Within LDA, Ga4 S2 Se1 Te1 in Pm (remark: without LO-TO splitting) is found to have a top optical phonon of 372 cm⁻¹.
Within MACE-MPA-0 (machine-learned potential), Fe2 Ge3 in P$\bar{4}$c2 (remark: without LO-TO splitting) is found to have a top optical phonon of 294 cm⁻¹.
Within LDA, Na1 Nb1 O6 Sb2 in P4mm (remark: doubtful: it includes the strain energy of another functional's geometry) is found to have an energy of formation of -1.95 eV per atom.
C2 N4 Si1 in Cc (+2.25% shear strain between [010] and [001]) was studied in MACE-MPA-0 (machine-learned potential), where its energy relative to the unstrained cell equals 1.134 meV/atom and its shear stress equals 2.094 GPa.
TiTa2W2Cr in C2/m was studied in SevenNet-l3i5 (machine-learned potential), where its lowest optical phonon at the zone centre (negative if imaginary) equals 92.19 cm⁻¹.
Within LDA, GeSc2TiO6 in R3 (-1% biaxial strain in the (0001) plane) is found to have a theoretical smallest direct gap of 1.695 eV.
Within MACE-MPA-0 (machine-learned potential), an atomically thin sheet of In1 Sb1 Te3 (+3.2% biaxial strain in its plane) is found to have an energy relative to the unstrained cell of 12.46 meV/atom and a mean in-plane stress, positive in tension of 1.812 N/m.
Within LAK, F6 La1 Lu1 in P2/m is found to have an energy of formation of -4.50 eV per atom.